Q: What does GGA-PBEsol give for KNa2P (#160)?
A: The mean atomic volume is 30 A^3/atom.

Task: estimate the HSE result for Sc5Co4Ni (#123).
Answer: mean atomic volume 16 A^3/atom